First-principles data

a-In–Ga–Zn–O with cation ratio In:Ga:Zn = 4:1:1, O atom (bonded to 3 In; to 4 In without the defect; 3.21 Å from the defect) at interstitial H (charge -1; as a hydroxyl; nearest metals In at 2.6 Å, In at 2.7 Å, In at 2.7 Å, In at 2.7 Å and In at 2.7 Å)
functional: LAK on r²SCAN geometries
remark: such values missed their lab check; a learned potential made the glass; the structure isn't a minimum in HSE06; it may ionize in a larger cell; metals trap two of the electrons, and in HSE06 such forms are almost never as stable as charge +1
¹⁷O quadrupole coupling constant (C_Q): 4.43 MHz

initially bare Ag(100), after adsorbing 6.0 O per nm², reaction O(g) → O(surface), 1.33 nm² cell
functional: rev-vdW-DF2//r²SCAN+rVV10
remark: r2SCAN+rVV10 missed its lab check
average reaction energy from zero to this coverage: -3.73 eV

CoSi2 (Fm-3m), (211) surface, fluorite-type structure, 16.3 Å slab, relaxed in the 1×1 cell, cut between atomic planes 1.08 Å apart, with Co and Si outermost on both sides, for the Co atom 0.09 Å below the outermost atom
functional: r2SCAN meta-GGA
outward displacement from the ideal bulk position: -0.30 Å
in-plane displacement from the bulk position: 0.59 Å
partial charge from Bader analysis: -0.77 e
closest Co-Si contact: 2.164 Å

CuAu-I ordered InGaAs2 (P-4m2), Si on Ga's site next to a vacancy of As, In and Ga in alternate (001) planes (the real alloy is mostly random), charge 0, Cs symmetry
functional: RPBE at r²SCAN's lattice
⟨d(Si–As)⟩ (defect Si, 3 neighbors, 64-site cell, 1 k-point): 2.462 Å

bare Ir(111), ordered monolayer of the phosphonic acid C12H11O3P (R-PO(OH)2 → RPO3H* + ½ H2, R = biphenyl-4-yl)
functional: rev-vdW-DF2
remark: this kind of calculation missed its lab check
SAM packing density with the lowest energy per adsorbate (3.93 vs 4.49 vs 5.24): 3.93 molecules/nm²

gaseous CoCp(CO)(NH3), name: ammine(carbonyl)(cyclopentadienyl)cobalt
functional: binary-encounter-Bethe (BEB) theory on G0W0 levels//ωB97X-D3(BJ)
remark: not checked against measurements; a ground state's spin is unsure
total EI cross section (8 eV): 0.345 Å²
total EI cross section (10 eV): 1.29 Å²
total EI cross section (12 eV): 2.29 Å²
total EI cross section (15 eV): 4.45 Å²
total EI cross section (20 eV): 8.81 Å²
total EI cross section (30 eV): 15.6 Å²

amorphous oxide of In and Zn in the atomic ratio 1:3, O atom (bonded to 2 In and 2 Zn; 3.35 Å from the defect) at an O vacancy holding one H (charge -1; as H on metal; the missing O was bonded to 2 In and 2 Zn; nearest metals Zn at 2.1 Å, In at 2.2 Å, In at 2.3 Å, Zn at 2.8 Å and Zn at 3.0 Å)
functional: r2SCAN meta-GGA
remark: not checked against measurements; a learned potential made the glass; it may ionize in a larger cell; metals trap two of the electrons, and in HSE06 such forms are almost never as stable as charge +1; without the cell's charged background, about 0.2 eV higher per unit of positive charge; with the core hole its sign may differ
initial-state oxygen 1s core-electron binding energy minus its mean value in the film without defects: 0.07 eV
O 1s BE shift (initial state only, same atom, defective minus pristine): -0.09 eV

amorphous oxide of In and Ga in the atomic ratio 1:1, O atom (bonded to 3 In; 2.80 Å from the defect) at an O vacancy (charge +2; the missing O was bonded to 1 In and 2 Ga; nearest metals In at 2.4 Å, Ga at 2.9 Å, In at 3.3 Å, Ga at 3.4 Å and Ga at 3.5 Å)
functional: LAK on r²SCAN geometries
remark: such values missed their lab check; a learned potential made the glass; includes a lasting rearrangement of the glass
¹⁷O quadrupole coupling constant (C_Q): 5.62 MHz

cubic Mo (Im3̄m), substitutional Ir on the Mo site at the 1/2⟨111⟩ 71° mixed dislocation, Burgers vector 1/2⟨111⟩, line along ⟨111⟩, glide plane (110), one defect per 8.1 Å of line
functional: DFT (PBEsol)
shortest interatomic distance to Ir at the core: 2.49 Å
Löwdin charge on Ir at the dislocation core: 0.25 e
lowest-energy site to core center distance: 1.3 Å
excess Voronoi cell volume at its preferred segregation site in the solute-free core: -3.4 %

wurtzite AlN (P63mc), Ir on Al's site, net spin 3 μB at charge -1 and 2 μB at charge -2
functional: HSE06 hybrid DFT
remark: the carrier changes its orbital on the way; from an extrapolated curve; such barriers missed their lab check, and real ones can be far lower
classical thermal barrier for electron capture from the 1D configuration-coordinate model, starting charge state -1: 0.02 eV

corundum (Al₂O₃), interstitial Ta atom, charge +1, spin 1, about S6 symmetry
functional: DD-PBE0 on HSE06 geometries
integrated spin density summed over all Al sites: 0.13 electrons
integrated spin density summed over all O sites: 0.55 electrons
integrated spin density summed over all Ta sites: 1.33 electrons

monoclinic InGaZnO₄ (P2/m), substitutional N impurity at the O site neighboring a substitutional N impurity at the O site, Ga and Zn ordered in rows, charge -1, spin 1/2, on the O site with 2 Ga and 2 Zn at a mean 2.03 Å and the O site with 2 Ga and 2 Zn at a mean 2.03 Å, about C1 symmetry, nucleus: N with 2 Ga at 1.91 to 1.94 Å and 1 Zn at 1.98 Å, part of the defect and with the most spin
functional: HSE06 hybrid DFT
smallest-magnitude principal value of the ¹⁴N hyperfine tensor: -8.11 MHz
principal component of A(¹⁴N) with the second-largest magnitude: -8.27 MHz
principal ¹⁴N hyperfine coupling constant of largest magnitude: 108 MHz
core-polarization contribution to the ¹⁴N isotropic hyperfine coupling constant: -39.8 MHz

β-Si₃N₄, substitutional Ge impurity at the Si site neighboring a substitutional Ge impurity at the Si site, charge -1, spin 1/2, about C1 symmetry, nucleus: N with 2 Si at 1.65 to 1.68 Å and 1 Ge at 1.91 Å, 1.91 Å from the atom with the most spin
functional: PBEsol on HSE06 geometries
remark: this charge is never the stable one
isotropic part of the nitrogen-14 hyperfine tensor: 77.5 MHz
nitrogen-14 anisotropic hyperfine parameter (A∥ − a)/2: 6.45 MHz
¹⁴N quadrupole coupling constant e²qQ/h: -1.82 MHz
Voronoi spin population of the atom: 0.152 electrons

amorphous oxide of Ga and Zn in the atomic ratio 1:2, Ga atom (neighbours O at 1.83, 1.85, 1.86 and 2.01 Å; nearest metal Zn at 3.15 Å; 3.86 Å from the defect) at an O vacancy (charge +2; the missing O was bonded to 1 Ga and 2 Zn; nearest metals Ga at 1.9 Å, Zn at 2.6 Å, Zn at 3.0 Å, Ga at 3.0 Å and Zn at 3.6 Å)
functional: r2SCAN meta-GGA
remark: such values missed their lab check; a learned potential made the glass
C_Q (e²qQ/h) of ⁷¹Ga: 25.0 MHz
EFG tensor asymmetry: 0.32

orthorhombic CaAg₂ (Imma)
functional: PBEsol + Boltzmann transport
remark: the same calculation in r2SCAN missed its lab check
electron-phonon resistivity at 295 K along [100]: 5.43 μΩ-cm
phonon-limited electrical resistivity along b at 295 K: 10.0 μΩ-cm
phonon-limited electrical resistivity along c at 295 K: 7.79 μΩ-cm
direction-averaged phonon-limited resistivity at 295 K: 7.28 μΩ-cm

H₃PO₄-induced splitting of Si(OH)₂F-OSi(OH)₃ (SiO₂ model cluster) at its Si–O bond under aqueous conditions, 6 further explicit waters, etchant at 1 mol/L, associative path
functional: ωB97M-V/SMD//B3LYP-D4
remark: this method missed its lab check
Gibbs free energy change from the separated reactants to the product complex at 25 °C: 16.4 kJ/mol

diffusion of the pair of substitutional Cl and a vacancy on Ni sites along the Σ5 (310)[001] symmetric tilt grain boundary in CsCl-type NiAl
functional: r2SCAN meta-GGA
remark: not checked against measurements; a lower path may exist
barrier height for diffusive migration along [001]: 1.73 eV
barrier height for diffusive migration along [13̄0]: 3.72 eV
lowest activation energy for migration along the boundary minus that in the bulk: -1.29 eV
migration barrier in the easiest direction minus the bulk's, plus the segregation energy: -3.56 eV

boundary diffusion of Ir in hcp Ru along the (112̄1)[11̄00] symmetric tilt boundary
functional: DFT (PBEsol)
remark: the same calculation in r2SCAN missed its lab check
Ir_Ru–V_Ru pair migration barrier along [11̄00]: 1.52 eV
Ir_Ru–V_Ru pair migration barrier along [112̄6̄]: 1.53 eV

amorphous oxide of In and Zn in the atomic ratio 1:5, O atom (bonded to 4 Zn; 3.09 Å from the defect) at an O vacancy holding one H (charge -1; as H on metal; the missing O was bonded to 2 In and 2 Zn; nearest metals Zn at 1.8 Å, Zn at 2.0 Å, In at 2.3 Å, In at 2.7 Å and Zn at 3.4 Å)
functional: HSE06 on r²SCAN geometries
remark: such values missed their lab check; a learned potential made the glass; it may ionize in a larger cell; metals trap two of the electrons, and in HSE06 such forms are almost never as stable as charge +1
¹⁷O quadrupole coupling constant (C_Q): -1.55 MHz

wurtzite GaN, substitutional As impurity at the N site neighboring a substitutional F impurity at the N site, charge +1, spin 1/2, about C1 symmetry, nucleus: Ga with 2 N at 1.92 Å and 1 As at 2.28 Å, with the most spin
functional: HSE06 hybrid DFT
remark: this charge is never the stable one; the isotropic part lacks core polarization
⁶⁹Ga principal hyperfine coupling constant (smallest in magnitude): 1213 MHz
⁶⁹Ga A-tensor eigenvalue of intermediate magnitude: 1213 MHz
largest-magnitude principal value of the ⁶⁹Ga hyperfine tensor: 1469 MHz

wurtzite ZnS with Mg on 33.3% of the cation sites, stress-free, one quasi-random Zn32Mg16S48 cell
functional: r2SCAN meta-GGA
remark: not checked against measurements
thickness-mode electromechanical coupling coefficient kt²: 1.2 %

Ge(100)-(2×1) with 0.5 ML OH and 0.5 ML H (one of each on every dimer, OH all on one side of the row), band of the Hf-O stretch of O bonded to Ge and Hf (mixed with the motion of the slab's own bonds; Ge-O stretch of O bonded to Ge and Hf; 2 modes per cell) at the reacting site after the step O-H* + Hf(NEtMe)4 → O-Hf(NEtMe)3* + HNEtMe, 1.3 nm² cell
functional: r²SCAN+rVV10
remark: the product may have lower forms
min. harmonic freq. in the band: 307 cm-1
position of the band's highest-lying mode in the harmonic approximation: 325 cm-1

amorphous oxide of Ga and Zn in the atomic ratio 5:1, O atom (bonded to 3 Ga; 3.66 Å from the defect) at an O vacancy holding one H (charge +1; as H on metal; the missing O was bonded to 3 Ga; nearest metals Ga at 1.7 Å, Ga at 2.7 Å, Ga at 2.8 Å, Ga at 3.1 Å and Ga at 3.4 Å)
functional: r2SCAN meta-GGA
remark: such values missed their lab check; a learned potential made the glass
¹⁷O quadrupole coupling constant (C_Q): 4.91 MHz
EFG tensor asymmetry: 0.82

amorphous oxide of In and Zn in the atomic ratio 1:1, O atom (bonded to 4 In at 2.11 to 2.27 Å) (the lower in coupling of 2 such), defect-free, quenched sample 6
functional: r2SCAN meta-GGA
remark: such values missed their lab check; a learned potential made the glass
¹⁷O quadrupole coupling constant (C_Q): -2.13 MHz
EFG tensor asymmetry: 0.40